First-principles data

K4NiP2S8 (space group P-1) was studied in PBEsol, where its mean atomic volume equals 25.4 Å³ per atom.
CaMgRh<sub>2</sub>C<sub>2</sub> (space group Fmmm) (in the unit cell of CaMgRh<sub>2</sub>N<sub>2</sub>) was studied in r2SCAN (remark: without LO-TO splitting), where its ω<sub>max</sub>(Γ) equals 980 1/cm.
Within SOGGA, Ba2Cd2O2SeTe (space group P3m1) (remark: doubtful: it includes the strain energy of another functional's geometry) is found to have an E<sub>form</sub> of -1.58 eV per atom.
Within revTPSS, Co<sub>2</sub>CuAl (space group Fm-3m) is found to have a mean atomic volume of 11.0 Å³ per atom.
Mg<sub>2</sub>RuAl (space group P6<sub>3</sub>/mmc) was studied in vdW-DF-cx, where its average DOS within approximately ±0.2 eV of the Fermi level equals 0.471 states/eV per atom.
Within HSE06, AuAs (space group I4/mmm) (in the unit cell of AuSb) is found to have an average DOS within approximately ±0.2 eV of the Fermi level of 0.332 states/eV per atom and a mean Fermi velocity ⟨v<sub>F</sub>⟩ of 10.07 10⁵ m/s.
Within r²SCAN+D3(BJ), In<sub>3</sub>TeS<sub>2</sub> (space group C2/m) is found to have a theoretical density of 4.924 g/cc, a ⟨d<sub>NN</sub>⟩ of 2.582 Å, a unit-cell parameter a of 6.937 Å, a b lattice parameter of 12.05 Å, a lattice parameter c of 8.844 Å and an angle β between the conventional lattice vectors a and c of 102.0 degrees.
Within LDA, ordered In<sub>0.5</sub>Ga<sub>0.5</sub>As<sub>0.25</sub>P<sub>0.5</sub>Sb<sub>0.25</sub> (space group P2) (biaxially strained by -2% in the (100) plane) is found to have an elastic strain energy of 6.241 meV per atom and an average in-plane stress (tensile positive) of -2.061 GPa.
LuScB2O6 (space group R-3) (-1% uniaxial strain along [0001]) was studied in HSE06, where its calculated bandgap equals 6.60 eV.
La<sub>4</sub>CS<sub>2</sub> (space group Cmmm) was studied in SevenNet-l3i5 (machine-learned potential), where its E<sub>form</sub> equals -1.33 eV per atom.
Within r2SCAN, ordered In<sub>0.2</sub>Al<sub>0.8</sub>Sb<sub>0.2</sub>As<sub>0.8</sub> (space group Imm2) (biaxially strained by +0.5% in the (001) plane) is found to have a calculated direct gap E<sub>g</sub>,dir of 1.341 eV.
Within r2SCAN, Hf<sub>3</sub>Cu (space group P4/mmm) is found to have a theoretical density of 12.79 g/cc, a ⟨d<sub>NN</sub>⟩ of 2.896 Å, a unit-cell parameter a of 3.150 Å, a lattice parameter c of 7.836 Å and an average distance from the Cu site to its 12 nearest neighbors of 2.931 Å.
BaSr2CaO4 (space group Cmmm) (-2.4% biaxial strain in the (001) plane) was studied in r2SCAN, where its unit-cell parameter a equals 7.156 Å, its b lattice parameter equals 10.09 Å, its lattice parameter c equals 3.708 Å, its theoretical density equals 5.169 g/cc, its ⟨d<sub>NN</sub>⟩ equals 2.483 Å and its smallest first-neighbour distance of barium equals 2.642 Å.
Sr<sub>2</sub>AsCl (space group R-3m) was studied in PBEsol+D3, where its E<sub>form</sub> equals -1.91 eV per atom.
ordered Ga<sub>0.4</sub>Al<sub>0.6</sub>P<sub>0.6</sub>As<sub>0.4</sub> (space group Imm2) (under 3 GPa) was studied in PBEsol, where its static relative permittivity equals 11.6.
Within SCAN+rVV10, half-Heusler TiIrAs (space group F-43m) is found to have an E<sub>form</sub> of -1.05 eV per atom.
Within LAK, HfRuC (space group P-62m) (remark: doubtful: it includes the strain energy of another functional's geometry) is found to have an E<sub>form</sub> of -0.33 eV per atom.
Nb<sub>3</sub>Pd (space group Pm-3n) was studied in r2SCAN, where its Poisson's ratio (Voigt–Reuss–Hill average) equals 0.327, its longitudinal sound velocity v<sub>l</sub> (polycrystalline) equals 5.692 km/s, its transverse sound velocity v<sub>t</sub> of the polycrystalline aggregate equals 2.883 km/s and its θ<sub>D</sub>^el equals 372.1 K.
VPbO<sub>2</sub> (space group R-3m) was studied in r2SCAN, where its average DOS within approximately ±0.2 eV of the Fermi level equals 0.555 states/eV per atom, its mean Fermi velocity ⟨v<sub>F</sub>⟩ equals 3.004 10⁵ m/s, its spin polarisation in the vicinity of the Fermi level equals 86.11 % and its highest spin magnetic moment among all atomic sites equals 1.607 μB.
Within r2SCAN, LiH<sub>3</sub>N<sub>3</sub>C<sub>3</sub>O<sub>3</sub>Cl (space group R3m) is found to have a static relative permittivity of 4.2.
Within evGW@r²SCAN, Na<sub>2</sub>YScS<sub>4</sub> (space group P-3m1) is found to have a calculated direct gap E<sub>g</sub>,dir of 4.937 eV.
Within r²SCAN-L, ordered InAs<sub>0.8</sub>Sb<sub>0.2</sub> (space group R3m) (under uniaxial strain of -0.75% in the [11-20] direction) is found to have a calculated bandgap of 0.00 eV.
La<sub>2</sub>Te<sub>2</sub>S (space group R-3m) was studied in PET-OMat-S+D3(BJ) (machine-learned potential), where its mean atomic volume equals 33.7 Å³ per atom.
Within r2SCAN, ZrMo2O8 (space group C2/c) (-2% uniaxial strain along [100]) (remark: without LO-TO splitting) is found to have an ω<sub>max</sub>(Γ) of 1030 1/cm.
Within vdW-DF-C09, V<sub>2</sub>MoMn (space group P4/mmm) is found to have an average DOS within approximately ±0.4 eV of the Fermi level of 0.672 states/eV per atom.
CaYS2 (space group P4/mmm) was studied in WC, where its calculated bandgap equals 0.00 eV.
Within MVS, Sb<sub>4</sub>GaNAs<sub>4</sub> (space group I-4) is found to have a calculated bandgap of 0.00 eV.
Within r²SCAN+rVV10, CdIn<sub>2</sub>SnN<sub>4</sub> (space group I-42m) is found to have a calculated bandgap of 0.00 eV.
RbRuO3 (space group R-3m) was studied in r2SCAN, where its calculated bandgap equals 0.00 eV.
Ga<sub>7</sub>PAs<sub>6</sub> (space group I-4m2) was studied in PBEsol (remark: without LO-TO splitting), where its ω<sub>max</sub>(Γ) equals 350 1/cm.
InGaS2 (space group R3m) (-1% uniaxial strain along [0001]) was studied in r²SCAN+D3(BJ), where its lowest Γ-point phonon frequency excluding acoustic modes (imaginary reported as negative) equals 23.58 1/cm.
ZrMo<sub>3</sub>C<sub>4</sub> (space group I4/mmm) was studied in SevenNet-l3i5 (machine-learned potential) (remark: without LO-TO splitting), where its ω<sub>max</sub>(Γ) equals 641 1/cm.